Simulation summary

According to r2SCAN+SOC, Ta4Rh5(100) surface [I4/mmm] (16.8 Å thin film) has a vacuum work function of 4.3 eV.
At the DFT (r2SCAN) level, CaMgCu(100) surface [Pbcm] (17.1 Å thin film) shows a surface energy of 0.7 J m⁻².
At the HSE12s level, ZrNbRuC(11-20) surface [P-6m2] (6.2 Å thin film) shows a vacuum work function of 3.5 eV.
At the DFT (r2SCAN) level, NiSn4Sb5 [Fmmm] shows an a-axis lattice constant of 5.990 Å, a unit-cell edge length b of 6.023 Å, a c lattice constant of 29.81 Å, a D_calc of 7.056 g/cm³, an average nearest-neighbor distance of 2.850 Å and an average nearest-neighbor distance around Ni (CN = 6) of 2.848 Å.
At the MACE-MPA-0 (machine-learned potential) level, WRh3 [I4/mmm] shows a bulk elastic modulus of 310 GPa.
At the optB88-vdW level, Ta5TiIn2 [I4/mmm] shows a mean density of states in a window of roughly ±0.4 eV centred on EF of 0.765 states/eV per atom.
At the DFT (r2SCAN) level, a Va_Ru (q = 0) center (next to 8 Ru and 4 Ta) in Ta2Ru5Co [P4/mmm] (periodic cell with 32 atoms) shows an average nearest-neighbor outward relaxation at the defect site of -0.025 Å and a largest displacement of a host atom of 0.042 Å.
According to DFT-PBEsol, an O_i (q = 0) center in SrIn5 [P6/mmm] (supercell size: 36 atoms, chemical potential limit: Sr-rich) (remark: doubtful) has an energy of formation of -2.7 eV.
At the BEEF-vdW level, a Co_Cr center (12-fold site) in chromium [Pm-3n] (1-in-32 replacement) (remark: doubtful: it includes the strain energy of another functional's geometry) shows a ΔE_sub of 0.0 eV.
At the PET-OMAD-S (machine-learned potential) level, Pd4Au4Bi [I4/mmm] shows a bulk elastic modulus of 158 GPa.
At the DFT (LDA) level, a Sc_Y (q = 0) center (site 4 of 4) in ordered Y3Sc0.5Al0.5N4 [P2/m] (32 atoms per supercell, pure elements as reference) (remark: doubtful: it includes the strain energy of another functional's geometry) shows an energy of formation of 0.1 eV.
According to BLYP, W2CoPt [I4/mmm] has a mean density of states in a window of roughly ±0.2 eV centred on EF of 0.768 states/eV per atom and a ⟨vF⟩ of 4.622 10⁵ m/s.
According to DFT (r2SCAN), Sc5Ru4Rh [P4/mmm] has an a-axis lattice constant of 3.193 Å, a c lattice constant of 16.01 Å, a D_calc of 7.446 g/cm³, an average nearest-neighbor distance of 2.756 Å and a shortest interatomic contact of 2.735 Å.
According to WC, the (110) surface of Sr2PtH6 [Cmce] (10.3 Å film) (remark: doubtful: it includes the strain energy of another functional's geometry) has a surface energy of 0.6 J m⁻².
According to r2SCAN+SOC, Hf substituting for Nb in NbMo5 [C2/m] (1 in 6) (remark: doubtful: it includes the strain energy of another functional's geometry) has a ΔE_sub of 0.1 eV.
At the DFT (r2SCAN) level, an As_Te center (next to 1 Cd and 3 Zn) in CdZn2Te3 [Cmc2_1] (1-in-18 replacement) shows a calculated widest gap in the density of states around EF of 1.537 eV and a calculated energy of the lowest unoccupied state relative to the highest occupied state of 0.000 eV.
At the DFT-PBEsol level, ordered CdGeAs0.5P1.5 [C2] shows a strong-absorption edge at α = 10 × 10⁴ cm⁻¹ of 1.582 eV, a spectral reflectance at 589 nm of 43.35 %, a RI at 589 nm of 4.049, an absorption index k at 589 nm of 1.760, a RI at 193 nm of 1.294 and an absorption index k at 193 nm of 2.496.
According to hybrid DFT (HSE06), a neutral Cu interstitial in Y2CS [R-3m] (28-atom cell, from the pure elements) (remark: doubtful: it includes the strain energy of another functional's geometry) has an energy of formation of 2.2 eV.
According to DFT-PBEsol, FeIr2Rh(100) surface [I4/mmm] (7.6 Å thin film) has a magnetic moment per atom of 0.8 Bohr magnetons per atom.
At the DFT-PBEsol level, a (0001) surface slab of Mg6Ir2Rh (≈8-Å-thick layer, indices in the ordered crystal's lattice basis) shows a calculated VBM–CBM gap of 0.0 eV.
At the PBEsol+DMFT level, a Va_H (q = 0) center (2-fold site) in KH3Cu2Se2O10 [C2/m] (periodic cell with 36 atoms) shows a largest long-lived d-shell local moment in the paramagnetic state of 1.008 Bohr magnetons and a maximum equal-time d-shell moment of 1.081 Bohr magnetons.
According to SevenNet-l3i5 (machine-learned potential), a Lu_Sr center in cubic double perovskite strontium aluminum tantalate (1-in-8 replacement) has a ΔE_sub of 0.3 eV.
According to PET-MAD-S 1.6 (machine-learned potential), a Sb_Ti center in 1T-titanium ditelluride [P-3m1] (1-in-9 replacement) (remark: doubtful: it includes the strain energy of another functional's geometry) has a ΔE_sub of 2.6 eV.
At the DFT (r2SCAN) level, a Va_La (q = 0) center (site 1 of 2) in La6NSe3S2 [C2/m] (periodic cell with 36 atoms) shows an average nearest-neighbor outward relaxation at the defect site of 0.082 Å and a largest displacement of a host atom of 0.382 Å.
According to rev-vdW-DF2, Pd5Ag2(001) surface [C2/c] (7.1 Å thin film) (remark: doubtful) has a vacuum work function of 5.0 eV.
According to DFT (r2SCAN), ordered InAs0.5Sb0.5(010) surface [C2/m] (10.1 Å thin film) has a mean density of states in a window of roughly ±0.2 eV centred on EF of 0.274 states/eV per atom.
According to PBEsol+DMFT, the (110) surface of WRu2Al [P4/mmm] (4.2 Å film) has a largest long-lived d-shell local moment in the paramagnetic state of 0.060 Bohr magnetons, a maximum equal-time d-shell moment of 1.514 Bohr magnetons and a m*/m_band of 1.081.
At the DFT (LDA) level, an As_I (q = 0) center in TeAsI [P2_1/m] (24 atoms per supercell, pure elements as reference) (remark: doubtful: it includes the strain energy of another functional's geometry) shows an energy of formation of 2.6 eV.
At the rev-vdW-DF2 level, a nanosheet of GeSbTe [Pnna] (1L nanosheet) shows a CBM depth below vacuum of 3.9 eV.
At the DFT (r2SCAN) level, FeCoPt4Ni2(100) surface [I4/mmm] (5.7 Å thin film) shows a vacuum work function of 5.1 eV.
According to hybrid DFT (HSE06), a sheet of UO2F2 has a calculated VBM–CBM gap of 5.2 eV.
At the DFT (r2SCAN) level, Y4C2Te [R-3m] shows a calculated VBM–CBM gap of 0.0 eV.